{"compound": "fluorinated α-Al2O3(0001), with 10.2 F per nm²", "system": "ligand transfer F* + AlCl2(CH3) → Cl* + AlFCl(CH3), which hands Cl to a top Al atom (originally bonded to 2 O and 2 F), 1.37 nm² cell", "method": "rev-vdW-DF2//r²SCAN+rVV10", "remark": "r2SCAN+rVV10 missed its lab check on barriers; a higher saddle may lie on the way; a lower path may exist; the starting site has a lower form", "intrinsic activation energy (relative to the adsorbed reactant) [eV]": 0.62, "E_TS relative to the separated reactants [eV]": -0.82, "E_TS − E_products(ads) [eV]": 0.30}
{"compound": "monoclinic ZrO₂", "space_group": "P2₁/c, #14", "system": "Cr(Zr) defect, charge +2", "method": "r²SCAN", "remark": "such values missed their lab check; metastable, as the same atoms form a lower defect; the ground state's spin is unsure", "initial-state chemical shift of the oxygen 1s binding energy, referenced to the perfect host, for the atom with the 3rd highest value among 3 distinct kinds located 1.7 Å from the centre of the defect [eV]": 1.78, "initial-state ΔE_B(O 1s) w.r.t. perfect crystal (one atom at r = 1.7 Å from defect center, 2nd highest value of 3 site types at this r) [eV]": 2.10, "initial-state ΔE_B(O 1s), defective minus perfect crystal, for a single atom 1.7 Å from the defect centre (highest signed value of 3 site types there) [eV]": 2.60, "O 1s E_B(defective) − E_B(pristine) in the initial-state picture for an atom 1.9 Å from the defect centre [eV]": 1.08, "O 1s E_B(defective) − E_B(pristine) in the initial-state picture for an atom 2.0 Å from the defect centre [eV]": 0.79, "O 1s E_B(defective) − E_B(pristine) in the initial-state picture for an atom 2.3 Å from the defect centre [eV]": 0.15}
{"compound": "Ta(CH₃)₂(NH)* → Ta(CH₃)₂* + NH* on the N-terminated ε-TaN(101̄1) surface", "method": "harmonic transition-state theory on r²SCAN+rVV10//rev-vdW-DF2", "remark": "the same calculation in rev-vdW-DF2 missed its lab check on barriers; the saddle has no imaginary mode on a rigid slab", "log10(k_f/s⁻¹) at 200 °C": 0.7, "log10(k_f/s⁻¹) at 300 °C": 2.8, "log10(k_f/s⁻¹) at 400 °C": 4.2, "log10 of the backward rate constant in site⁻¹ s⁻¹ at 300 °C and unit coverages": 7.6}
{"compound": "AlN(10-10), with one OH on each top Al and one H on each top N", "system": "band of the antisymmetric C-H stretch of CH3 bonded to N (the lower in wavenumber of 2 such; 5 modes per cell) at the reacting site after the step O-H* + Hf(NMe2)4 → O-Hf(NMe2)3* + HNMe2, 0.9 nm² cell", "method": "GGA-PBEsol", "remark": "not checked against measurements; the product may have lower forms", "integrated IR absorption intensity per cell, polarised along the surface normal [km/mol]": 76}
{"compound": "Pb on N's site in free-standing monolayer h-BN", "method": "HSE", "remark": "depends on the cell's size; not checked against measurements", "formation energy when neutral (from fcc Pb and N2 gas) [eV]": 8.85}
{"compound": "α-quartz SiO2", "space_group": "P3221", "system": "Mg on Si's site next to S on O's site, charge +1, spin 1/2, about C1 symmetry, nucleus: S with 1 O at 1.59 Å and 1 Si at 2.32 Å, part of the defect and with the most spin", "method": "r²SCAN on HSE06 geometries", "remark": "this charge is never the stable one", "quadrupole coupling constant (QCC) eQV_zz/h for sulfur-33 [MHz]": -36.8, "local spin population from Voronoi analysis [electrons]": 0.649}
{"compound": "monoclinic HfO₂", "space_group": "P2₁/c, #14", "system": "(V(Hf) + W(Hf)) complex, net spin 0 μB at charge -2 and 1 μB at charge -3", "method": "HSE", "remark": "the host also self-traps holes; such energies were too low in their lab check", "vertical emission energy for radiative capture of a hole by the defect in charge state -3 [eV]": 2.97, "vertical photoionization energy for hole emission from charge state -2 [eV]": 4.91}
{"compound": "borosilicate glass with four B to 15 Si (modelled as Si30B8O72)", "system": "reaction B-O + H2 → B-H + H-O of one molecule with one B-O bond, at one 1.37 Å bond picked as typical, with the attacked B bonded to 3 O, and the leaving O to 1 B and 1 Si at an angle of 118° to the bond", "method": "transition-state theory on r²SCAN+rVV10", "remark": "not checked against measurements; the glass is a bond-switching model; the attacked bond doesn't fully break; no tunnelling or back reaction", "log₁₀ A (pre-exponential factor A in s⁻¹, with zero-point correction, 900 °C)": 11.9}
{"compound": "Cu", "space_group": "Fm-3m", "system": "randomly placed F atoms on Cu sites, 5.8 per 100 lattice sites", "method": "r²SCAN on PBEsol geometries", "remark": "many defects may have changed form on relaxing", "approximate percentage of the projected density of states at E_F on Cu atoms [%]": 98, "approximate percentage of the projected density of states at E_F on F atoms [%]": 2}
{"compound": "HCl* decomposition into Cl* and H* on the Si-terminated (110) surface of Mo₃Si precovered with 11.8 N atoms per nm²", "system": "1.35 nm² cell", "method": "harmonic transition-state theory on r²SCAN+rVV10//rev-vdW-DF2", "remark": "the same calculation in rev-vdW-DF2 missed its lab check on clean surfaces' barriers; the surface itself rearranges; the layer rearranges into a higher form than its reference, and a lower one may exist; the layer has a lower arrangement that the search missed; counts from the reactant's rearranged layer; the top may be too high, as its layer is in a higher form than the reactant's; may include a further rebuilding of the surface; the barrier may be far too high, as the top wasn't joined to the reactant; no saddle, as the path falls straight to the products", "log10 of the backward rate constant in site⁻¹ s⁻¹ at 300 °C and unit coverages": -16.4}
{"compound": "diamond cubic Si", "space_group": "Fd-3m", "system": "S on Si's site, charge +1, 1 unpaired electron", "method": "r²SCAN + T-matrix", "remark": "not checked against measurements; leaves out scattering by the defect's spin or reorientation", "minimum resonant phonon-scattering frequency, sharp or broad, from the phase shifts δ(ω) [THz]": 2.5}
{"compound": "hexagonal Al1 N1 Ti2", "space_group": "P6₃/mmc, #194", "system": "vacancy-mediated Y diffusion, on Al's site, paired with a vacancy of Al", "method": "optB86b-vdW on r²SCAN geometries", "remark": "not checked against measurements", "impurity–vacancy binding energy (positive if attractive) [eV]": 0.40}
{"compound": "sigma-9 (114)[11̄0] symmetric tilt grain boundary in bcc W containing Cl", "system": "one solute atom per 0.85 nm²", "method": "RPBE", "remark": "the same calculation in r2SCAN missed its lab check", "E_seg at the most favorable segregation site, relative to a substitutional site in bulk W (negative if bound) [eV]": -2.73}
{"compound": "tetragonal Al3 Nb1", "space_group": "I4/mmm, #139", "system": "D022 structure, in tension along [101], other stresses relaxed", "method": "r²SCAN", "length of the most stretched Nb–Al bond at 12.5% tensile strain [Å]": 3.267, "length of the most stretched Nb–Al bond at 15% tensile strain [Å]": 3.357, "length of the most stretched Nb–Al bond at 17.5% tensile strain [Å]": 3.452, "length of the most stretched Nb–Al bond at 20% tensile strain [Å]": 3.555}
{"compound": "Al(CH₃)₂Cl* on Al₃Ta(110) (Al-terminated) with 5.7 I per nm² pre-adsorbed", "system": "1.4 nm² cell", "method": "r²SCAN+rVV10//rev-vdW-DF2", "remark": "the same calculation in rev-vdW-DF2 missed its lab check on clean surfaces", "energy of adsorption (negative = exothermic) [eV]": -1.07}
{"compound": "Hf1 O4 Zr1", "space_group": "Pc, #7", "system": "(La(Hf) + C(O)) complex, polar orthorhombic phase, Hf and Zr in alternate (001) planes, charge 0, spin 1/2, on the O site with 2 Hf and 2 Zr at a mean 2.19 Å, about C1 symmetry, nucleus: C with 1 O at 1.40 Å, 2 Zr at 2.15 to 2.59 Å, 1 Hf at 2.17 Å and 1 La at 2.58 Å, part of the defect and with the most spin", "method": "DD-PBE0 on HSE06 geometries", "remark": "this charge is never the stable one", "isotropic HFCC for ¹³C [MHz]": 33.9, "b(¹³C) (where A∥ = a + 2b) [MHz]": 54.7, "local spin population from Voronoi analysis [electrons]": 0.587}
{"compound": "reactant adduct in the vapor-phase ligand-exchange step WO₂Cl₂ + Ga(CH₃)₃ → WO₂(CH₃)Cl + Ga(CH₃)₂Cl", "system": "singlet", "method": "PW6B95-D3(BJ)//ωB97X-D3(BJ)", "remark": "not checked against measurements", "H(298 K) − ΣH(free reactants, 298 K) [kJ/mol]": -21.4}
{"compound": "orthorhombic Ni1 Si1", "space_group": "Pnma, #62", "system": "Al_Si–C_Ni pair with C off-center, MnP type structure, 96-site supercell, 2.17 Å apart, on lattice sites 2.36 Å apart, sharing 2 host neighbours, C beside 3 Si and 1 Ni", "method": "RPBE on rescaled r²SCAN geometries", "remark": "not checked against measurements; may include binding to the vacancy beside C; the interaction reaches far, so further shells and periodic images may matter", "binding energy of the complex (positive if association is favoured) [eV]": 0.257}
{"compound": "the third transition state in the aqueous cleavage of the Si-O bond of Si(CH3)(OH)2-OSiH3 (a cluster model of a low-k organosilicate) by HF", "system": "2 further explicit waters, etchant at 1 mol/L, associative path; at this point: Si-O breaks", "method": "ωB97M-V/SMD//B3LYP-D4", "Wiberg index of the scissile Si–O bond to the leaving group": 0.20, "net atomic charge of the silicon centre from intrinsic atomic orbitals [e]": 1.86, "IAO partial charge of the leaving oxygen atom [e]": -0.87}
{"compound": "TS1 for HF-induced cleavage of the Si-Si bond of the Si cluster model SiF₃-SiH₂F in water", "system": "3 further explicit waters, etchant at 1 mol/L, associative path; at this point: Si-F forms, Si-O forms and H transfer", "method": "B3LYP-D4/C-PCM", "Si–Si distance to the leaving group [Å]": 2.331, "modulus of the imaginary frequency ω_i [cm^-1]": 166}
{"compound": "amorphous-phase InGaZnO₄", "system": "O atom (bonded to 3 In and 1 Zn; 4.00 Å from the defect) at an O vacancy with one H 4.0 Å away (charge -1; as H on metal; the missing O was bonded to 1 In, 1 Ga and 1 Zn; the metals nearest to the vacant site are Ga at 1.4 Å, In at 1.7 Å, Zn at 2.2 Å, Zn at 3.3 Å and In at 3.5 Å)", "method": "HSE06 on r²SCAN geometries", "remark": "such values missed their lab check; a learned potential made the glass; metals trap two of the electrons, and in HSE06 such forms are almost never as stable as charge +1", "NQCC C_Q for ¹⁷O [MHz]": 2.52}
{"compound": "Nb", "space_group": "Im-3m", "system": "in shear on (110) along [001], other stresses relaxed", "method": "r²SCAN", "remark": "the structure may change to another form before the highest stress; past the first instability in r2SCAN", "true shear stress τ at γ = 35% [GPa]": 15.7, "true shear stress τ at γ = 38.5% [GPa]": 16.2, "true shear stress τ at γ = 40.2% [GPa]": 16.0, "true shear stress τ at γ = 42% [GPa]": 15.5}
{"compound": "gaseous CrCp(NH2)", "system": "name: amido(cyclopentadienyl)chromium", "method": "binary-encounter-Bethe (BEB) theory on G0W0 levels//ωB97X-D3(BJ)", "remark": "not checked against measurements", "electron collisional ionisation rate coefficient in a Maxwellian plasma with kT_e = 2 eV [m³/s]": 9.9e-16, "electron collisional ionisation rate coefficient in a Maxwellian plasma with kT_e = 3 eV [m³/s]": 6.1e-15, "electron collisional ionisation rate coefficient in a Maxwellian plasma with kT_e = 5 eV [m³/s]": 3.2e-14, "electron collisional ionisation rate coefficient in a Maxwellian plasma with kT_e = 10 eV [m³/s]": 1.5e-13}
{"compound": "zinc blende GaP", "space_group": "F4̄3m, #216", "system": "Geᵢ diffusion, path: the lowest for long-range travel, charge 0", "method": "r²SCAN", "remark": "a rival form or path lies close; not checked against measurements", "activation energy for migration under hydrostatic strain, volume change -1.5% [eV]": 0.917, "activation energy for migration under hydrostatic strain, volume change +1.5% [eV]": 0.910, "E_m at -2% biaxial (001) in-plane strain, most favourable orientation [eV]": 1.086, "E_m at +2% biaxial (001) in-plane strain, most favourable orientation [eV]": 0.989, "activation energy for migration in the most favorable orientation, uniaxially stressed along [110] to -1% strain [eV]": 0.947, "activation energy for migration in the most favorable orientation, uniaxially stressed along [110] to +1% strain [eV]": 0.909}
{"compound": "reaction Si2Cl6* → SiCl2SiCl3* + Cl* on Si-terminated PtSi(011) (axes b < a < c) precovered with 3.8 CH2CHCH2 per nm²", "system": "1.58 nm² cell", "method": "harmonic transition-state theory on RPBE//rev-vdW-DF2", "remark": "the barrier may be too high, as the path starts above the reactants' lowest state; the barrier may be too low, as DFT didn't follow the whole path; may be too fast, as any rise to the separated fragments isn't counted; the reactant is unbound in this method, so this means little", "log10(k_f/s⁻¹) at 200 °C": 1.1, "log10(k_f/s⁻¹) at 300 °C": 3.2, "log10(k_f/s⁻¹) at 400 °C": 4.7}
{"compound": "amorphous-phase Ga₂O₃", "system": "Ga atom (with a share of the trapped electrons; neighbours O at 1.90, 1.90 and 1.94 Å; H at 2.13 Å; nearest metal Ga at 2.41 Å; 1.68 Å from the defect) at an O vacancy holding one H (charge -1; as H on metal; the missing O was bonded to 3 Ga; nearest metals Ga at 1.7 Å, Ga at 1.7 Å, Ga at 2.0 Å, Ga at 3.3 Å and Ga at 3.3 Å)", "method": "r²SCAN", "remark": "a learned potential made the glass; metals trap two of the electrons", "number of s electrons gained within the atom's sphere on introducing the defect": 0.09}
{"compound": "HfSiO4", "space_group": "I41/amd", "system": "La on Hf's site next to a vacancy of O, charge -1, atom: O with 1 Si at 1.60 Å, 1 Hf at 2.16 Å and 1 La at 2.35 Å, 2.4 Å from the defect", "method": "r²SCAN ΔSCF", "remark": "such values missed their lab check", "O 1s binding energy shift with respect to the pristine bulk [eV]": -0.74, "initial-state O 1s binding-energy shift with respect to the pristine crystal [eV]": -0.76, "screening contribution to the O 1s binding-energy shift with respect to the pristine crystal [eV]": 0.02}
{"compound": "amorphous In-Ga oxide (In:Ga = 1:2)", "system": "O atom (bonded to 1 In and 2 Ga; 3.64 Å from the defect) at interstitial H (charge -1; as a hydroxyl; nearest metals Ga at 2.5 Å, Ga at 2.5 Å, Ga at 2.5 Å, Ga at 2.6 Å and In at 2.8 Å)", "method": "HSE06 on r²SCAN geometries", "remark": "such values missed their lab check; a learned potential made the glass; metals trap two of the electrons, and in HSE06 such forms are almost never as stable as charge +1; includes a lasting rearrangement of the glass", "NQCC C_Q for ¹⁷O [MHz]": 4.45}
{"compound": "TiCl₃ on the Si/Ti-terminated (0001) surface of Ti₅Si₃", "method": "detailed balance with unit sticking on optB88-vdW//rev-vdW-DF2", "remark": "the same calculation in rev-vdW-DF2 missed its lab check on binding energies; the program warned about an electronic state", "desorption rate constant at 200 °C, log10(k/s⁻¹)": -26.5, "desorption rate constant at 300 °C, log10(k/s⁻¹)": -18.8, "desorption rate constant at 400 °C, log10(k/s⁻¹)": -13.4}
{"compound": "P-4m2 Si₃Ge doped with 1.5×10²¹ cm⁻³ Tl (12.5% of the Ge sites)", "system": "ordered alloy, periodic array of neutral dopants, at the undoped r2SCAN lattice, site symmetry -42m", "method": "r²SCAN", "remark": "not checked against measurements", "mean nearest-neighbour distance of thallium [Å]": 2.533, "off-centre displacement of thallium [Å]": 0.00, "mean bond distance between the atom to be replaced and its first neighbours in the perfect host crystal [Å]": 2.396}
{"compound": "F-for-O substitution in amorphous Ga-Zn oxide with 1 Ga to every 2 Zn", "system": "at an O site originally bonded to Zn at 1.90 Å, Zn at 1.92 Å, Zn at 1.95 Å, Zn at 2.04 Å", "method": "HSE06 (relaxed in HSE06)", "remark": "a learned potential made the glass; not checked against measurements; one site in one model", "Fermi level, counted upwards from the conduction band minimum, at which the ion takes two electrons and parts into a neutral O vacancy and a distant ion (charge +1) [eV]": 0.12}
{"compound": "third transition state in the aqueous cleavage of the Ge-O bond of Ge(OH)3-OH by water", "system": "3 further explicit waters, in pure water, associative path; at this point: 2 H transfers", "method": "B3LYP-D4/C-PCM", "Ge–O distance to the leaving group [Å]": 1.918, "modulus of the imaginary frequency ω_i [cm^-1]": 624}